{"compound": "Fe1 O6 Pb1 Te1", "space_group": "P-31m", "method": "r2SCAN", "remark": "doubtful", "calculated energy band gap [eV]": 0.0}